{"compound": "Y6Se11", "space_group": "Pm", "method": "HSE", "calculated E_g^dir [eV]": 1.40}
{"compound": "La2RhI2", "space_group": "R-3m", "method": "r2SCAN+rVV10", "mass density [g cm⁻³]": 6.12, "E_compound − E_competing phases [meV/atom]": 53, "cohesive energy per atom [eV atom⁻¹]": 4.72, "DOS(E_F) [per eV per atom]": 0.61}
{"compound": "SiH2S3", "space_group": "Cmc21", "method": "r2SCANh", "calculated E_g^dir [eV]": 4.32, "mass density [g cm⁻³]": 1.80, "E_compound − E_competing phases [meV/atom]": 20}
{"compound": "CoTiAs2O6", "space_group": "P42/n", "method": "r2SCAN+U", "E_f [eV atom⁻¹]": -1.86}
{"compound": "Rh2Sb", "space_group": "Pnma", "method": "r²SCAN", "calculated E_gap [eV]": 0.00}
{"compound": "NH4HPI3", "space_group": "P-1", "method": "PBE+D3", "net spin moment [μB/atom]": 0.00}
{"compound": "Ba5Al16S29", "space_group": "P1", "method": "HSEsol", "E_f [eV atom⁻¹]": -1.51}
{"compound": "Tl4MoO5", "space_group": "R3c", "method": "r²SCAN", "average volume per atom [Å³ per atom]": 26.4}
{"compound": "AlP", "space_group": "P42/mnm", "method": "r²SCAN", "E_f [eV atom⁻¹]": -0.67, "lab value": "AlP (zinc blende, F-43m): formation enthalpy -167 kJ/mol, or -0.865 eV/atom (298 K)"}
{"compound": "CaGdAgS3", "space_group": "C2/m", "method": "r2SCAN+rVV10", "E_f [eV atom⁻¹]": -1.81}
{"compound": "YNiAl5Si", "space_group": "R3m", "method": "GGA-PBE", "net spin moment [μB/atom]": 0.00}
{"compound": "KSn2IrS6", "space_group": "P63/mcm", "method": "r²SCAN", "average volume per atom [Å³ per atom]": 27.5}
{"compound": "TlPd2O4", "space_group": "I41/a", "method": "GGA-PBE", "average volume per atom [Å³ per atom]": 12.6}
{"compound": "Li3ZnInSi2", "space_group": "R3m", "method": "HSE", "calculated E_gap [eV]": 0.32}
{"compound": "Li3TcO4", "space_group": "I-42m", "method": "HSE", "calculated E_g^dir [eV]": 3.05}
{"compound": "Sb(NH3)Cl7", "space_group": "P1", "method": "r2SCAN+D4", "mass density [g cm⁻³]": 2.51, "E_compound − E_competing phases [meV/atom]": 77}